crystal, system, theory, remark, result
gas-phase reaction between SiH(CH3)3 and SiHCl yielding the insertion product CH3Si(CH3)2SiH2Cl, -, ωB97X-D3(BJ), -, "separation in the product of the silicon and hydrogen atoms whose bond was cleaved 3.24 angstrom; Si–H Mayer bond order in the product (broken bond) 0.00; Si-Si distance (new bond in the product) 2.33 Å; Si-Si Mayer bond order (new bond in the product) 0.91; Si–H internuclear separation for the product's new bond 1.49 angstrom; Si-H Mayer BO (bond formed, product) 0.94"
gas-phase oxidative addition Ru(chd)(CO)2 + SiH4 → RuH(SiH3)(chd)(CO)2, "chd: 1,3-cyclohexadiene", ωB97X-D3(BJ), the bond is only partly broken in the product, "separation in the product of the silicon and hydrogen atoms whose bond was cleaved 1.90 angstrom; Si–H Mayer bond order in the product (broken bond) 0.32; Ru–Si internuclear separation for the product's new bond 2.41 angstrom; Ru-Si Mayer BO (bond formed, product) 0.72; Ru–H internuclear separation for the product's new bond 1.64 angstrom; Ru-H Mayer BO (bond formed, product) 0.57"
second intermediate in the aqueous cleavage of the Si-H bond of Si(OH)3-H by OH⁻, "3 further explicit waters, etchant at 1 mol/L, associative path; at this point: with the bond broken and a new group on the center", B3LYP-D4/C-PCM, -, silicon–hydrogen separation along the bond to the leaving group 4.230 angstrom
transition state in the aqueous oxidation of the Si-H bond of SiH2(SiH3)-H (a cluster model of silicon) by H2O2, "3 further explicit waters, etchant at 1 mol/L, one-step oxidation; at this point: Si-O forms, H-O forms, Si-H breaks and O-O breaks", B3LYP-D4/C-PCM, -, silicon–hydrogen separation along the bond to the leaving group 1.560 angstrom; magnitude of the imaginary frequency ν‡ 665 cm^-1; interatomic distance r(Si-O) for the developing bond 1.864 angstrom; angle of the bond being formed to the leaving-group bond 61 deg